[r2SCAN+rVV10] unsupported (001) nanosheet comprising 6 cationic layers of antipolar Pbca-HfO2, planes indexed in a 10.0 × 5.2 × 5.0 Å lattice, strained by -3% along both in-plane axes, bare surfaces (remark: this method missed its lab check): (d_1,2 − d_bulk)/d_bulk for cation planes numbered from the surface (mean over both sides of the slab) = -1.1 %, (d_2,3 − d_bulk)/d_bulk for cation planes numbered from the surface (mean over both sides of the slab) = 0.1 %, (d_3,4 − d_bulk)/d_bulk for cation planes numbered from the surface (mean over both sides of the slab) = 0.0 %